First-principles data

- tetragonal AuPt2La (P4/mmm, no. 123): DFT (r2SCAN) (remark: without LO-TO splitting) ω_max(Γ) 156 cm^-1
- rhombohedral CuSiAsO (R3m, no. 160): hybrid DFT (HSE06) (remark: without LO-TO splitting) ω_max(Γ) 960 cm^-1
- tetragonal ZnPd5P (P4/mmm, no. 123): hybrid DFT (HSE06) (remark: without LO-TO splitting) ω_max(Γ) 327 cm^-1
- cubic CH4 (methane) (I-43m, no. 217), at 2 GPa: PBEsol+D3(BJ) (remark: without LO-TO splitting) ω_max(Γ) 3093 cm^-1
- CaCu2Ga3 (P6/mmm): DFT (PBEsol) (remark: without LO-TO splitting) ω_max(Γ) 260 cm^-1
- rhombohedral TeS2 (tellurium disulfide) (R-3m, no. 166), -3% biaxial strain in the (0001) plane: rVV10 (remark: without LO-TO splitting) ω_max(Γ) 297 cm^-1
- ZrMo3C4 (I4/mmm): DFT (PBEsol) (remark: without LO-TO splitting) ω_max(Γ) 692 cm^-1
- Pb8S3SeTe4 (R-3m): DFT (PBEsol) (remark: without LO-TO splitting) ω_max(Γ) 162 cm^-1
- Zn2AsN3 (Cmc21): PET-OMAD-S (machine-learned potential) (remark: without LO-TO splitting) ω_max(Γ) 781 cm^-1
- trigonal AlZnCsF6 (P312, no. 149): DFT (PBEsol) (remark: without LO-TO splitting) ω_max(Γ) 570 cm^-1
- In3PAs2 (I-4m2): DFT-LDA (remark: without LO-TO splitting) ω_max(Γ) 307 cm^-1
- tetragonal ZnCdMg2Se4 (P-4m2, no. 115), -2% biaxial strain in the (110) plane: DFT (r2SCAN) (remark: without LO-TO splitting) ω_max(Γ) 334 cm^-1